First-principles data

Formula & Symmetry & Functional & Volume per atom [Å³ per atom] \\
\hline
Zr$_6$RuInSi & P$\bar{6}$, #174 & r2SCAN-L & 21 \\
Rb2TiCl4Br2 & I4/mmm & hybrid DFT (HSE06) & 31 \\
Ti4Au4Al3Tl & P-43m & DFT (r2SCAN) & 19 \\
RbKMgSnTe4 & I222 & DFT (r2SCAN) & 36 \\
Cs$_2$PtI$_2$Br$_2$ & Pmm2, #25 & r2SCAN0 & 47 \\
ordered MgS$_{0.5}$Te$_{0.5}$ & P3m1, #156 & r2SCAN-L & 27 \\
NbSeTe & R3m, #160 & DFT (LDA) & 23 \\
PtZn$_3$ & I4/mmm, #139 & DFT (PBEsol) & 14 \\
ordered Hf$_2$NiAs$_{0.25}$P$_{0.75}$ & Cm, #8 & DFT (PBEsol) & 16 \\
Pd8Cd3Ga & P1 & DFT (r2SCAN) & 16 \\
BaZrPd2Sb2 & P-3m1 & DFT (r2SCAN) & 25 \\
AgSnSiSe$_4$ & C2, #5 & HSE12 & 29 \\
ordered Ga$_{0.6}$Al$_{0.4}$As$_{0.6}$P$_{0.2}$Sb$_{0.2}$ & C2, #5 & DFT (r2SCAN) & 23 \\
SrPdTe & Fdd2, #43 & DFT (r2SCAN) & 27 \\
CaScSe$_2$ & R$\bar{3}$m, #166 & DFT (r2SCAN) & 23 \\
ordered Zr$_{0.5}$Hf$_{0.5}$Pd & Cmmm, #65 & DFT (PBEsol) & 18 \\
ordered Ta$_{0.5}$Nb$_{0.5}$C & P4/mmm, #123 & PET-OMAD-S (machine-learned potential) & 11 \\
Rb$_2$In$_2$As$_2$O & C2/m, #12 & vdW-DF3-opt2 & 27 \\
PdTl$_2$Br$_4$Cl$_2$ & I4/mmm, #139 & DFT (LDA) & 26 \\
Co$_2$Ni$_3$Pd$_3$ & P2/m, #10 & MACE-MPA-0 (machine-learned potential) & 13 \\
Mn2FePdCo2 & P4mm & DFT (r2SCAN) & 13 \\
Hf2CSe & R3m & DFT (r2SCAN) & 16 \\
Y$_3$Pd$_3$Ag$_2$ & P6$_3$/mcm, #193 & DFT (PBEsol) & 21 \\
BeHg$_3$Te$_4$ & I$\bar{4}$2m, #121 & hybrid DFT (HSE06) & 31 \\